DFT results

| Crystal | Symmetry | Theory | Result |
|---|---|---|---|
| Hf₃Ti₇Ga₃Sb₃ | P6̄2m | r²SCAN | density 8.17 g/cm³; energy above competing phases 45 meV/atom; cohesive energy 4.81 eV/atom; states at Fermi level 0.52 per eV per atom |
| YCuIn₂ | I4/mmm | r²SCAN | density 7.43 g/cm³; energy above competing phases 20 meV/atom; cohesive energy 3.65 eV/atom; states at Fermi level 0.28 per eV per atom |
| LiCa₂Ga₃ | Cm | r²SCAN | density 3.77 g/cm³; energy above competing phases 19 meV/atom; cohesive energy 2.86 eV/atom; states at Fermi level 0.48 per eV per atom |
| Lu4In2O9 | P-3c1 | r2SCAN+rVV10 | density 8.98 g/cm³; energy above competing phases 49 meV/atom; cohesive energy 6.48 eV/atom |
| HfZrTi₂Sb₂ | I4mm | PBEsol | density 8.51 g/cm³; energy above competing phases 3 meV/atom; states at Fermi level 0.54 per eV per atom |
| AlV₃O₉ | C2/c | r2SCAN+U | density 2.84 g/cm³; energy above competing phases 8 meV/atom |
| Fe5AlSi4 | P4/mmm | r²SCAN | density 6.71 g/cm³; energy above competing phases 18 meV/atom; cohesive energy 4.84 eV/atom; states at Fermi level 0.19 per eV per atom |
| AlSb₂Te | P4/mmm | r2SCAN+rVV10 | density 6.09 g/cm³; energy above competing phases 223 meV/atom; cohesive energy 3.00 eV/atom; states at Fermi level 0.44 per eV per atom |
| Y₃C₂ | P3̄m1 | r²SCAN | density 4.54 g/cm³; energy above competing phases 11 meV/atom; cohesive energy 5.95 eV/atom; states at Fermi level 0.33 per eV per atom |
| CuV2(PO4)3 | C2 | r2SCAN+U | density 3.39 g/cm³; energy above competing phases 23 meV/atom |
| ScCu₄Hg | F4̄3m | r²SCAN | density 9.73 g/cm³; energy above competing phases -53 meV/atom; cohesive energy 3.57 eV/atom; states at Fermi level 0.50 per eV per atom |
| Cu₆ZnAl₃ | P3m1 | r²SCAN | density 6.21 g/cm³; energy above competing phases 224 meV/atom; cohesive energy 3.55 eV/atom; states at Fermi level 0.34 per eV per atom |
| MnFe4 | Fmmm | r²SCAN | density 7.66 g/cm³; energy above competing phases 88 meV/atom; cohesive energy 4.29 eV/atom; states at Fermi level 0.77 per eV per atom |
| Y5SeS5 | C2/m | r²SCAN | density 4.40 g/cm³; energy above competing phases 33 meV/atom; cohesive energy 5.74 eV/atom; states at Fermi level 0.30 per eV per atom |
| Hg₂SeS | P4̄m2 | r²SCAN | density 7.63 g/cm³; energy above competing phases 15 meV/atom; states at Fermi level 0.01 per eV per atom |
| Dy2GeBr2 | P-3m1 | r2SCAN+rVV10 | density 6.48 g/cm³; energy above competing phases -73 meV/atom |
| V₅Ge₃ | I4/mcm | r²SCAN | density 7.08 g/cm³; energy above competing phases -34 meV/atom; cohesive energy 4.80 eV/atom; states at Fermi level 0.34 per eV per atom |
| MgHgCd2S4 | I-42m | r²SCAN | density 4.83 g/cm³; energy above competing phases 20 meV/atom; cohesive energy 2.88 eV/atom |
| Ti₅As₃ | Pnma | r²SCAN | density 6.03 g/cm³; energy above competing phases 24 meV/atom; cohesive energy 4.98 eV/atom; states at Fermi level 0.72 per eV per atom |
| Th₂AsON | P3m1 | r²SCAN | density 9.47 g/cm³; energy above competing phases -25 meV/atom; cohesive energy 7.02 eV/atom |
| ZrNbRh₆ | P6₃/mmc | r²SCAN | density 11.25 g/cm³; energy above competing phases 13 meV/atom; cohesive energy 6.24 eV/atom; states at Fermi level 0.71 per eV per atom |
| AgBiO₂ | P2₁/m | vdW-DF3-opt2 | density 8.10 g/cm³; energy above competing phases 13 meV/atom |
| YBiO4 | P21/c | r²SCAN | density 7.66 g/cm³; energy above competing phases -11 meV/atom; cohesive energy 5.17 eV/atom |
| Zn₂GeS₄ | I4̄ | r²SCAN | density 3.81 g/cm³; energy above competing phases 19 meV/atom; cohesive energy 3.38 eV/atom |